20 µm of 2H-AlGaN2, doped to 1.8e16 cm⁻³ | Golden-rule ionisation rates on PBE orbitals with energies corrected to HSE06 | Eth,h 5.57 eV